| compound | space group | system | theory | remark | DOS spin polarization near E<sub>F</sub> [%] | max. atomic spin moment m<sub>s</sub> [μB] |
|---|---|---|---|---|---|---|
| W2VN3 | P-6 | - | optB88-vdW | doubtful | 23.96 | 0.478 |
| RuTiSr<sub>2</sub>O<sub>6</sub> | P4/mmm | +1.6% equibiaxial strain in (001) | r2SCAN | doubtful | -89.86 | 1.437 |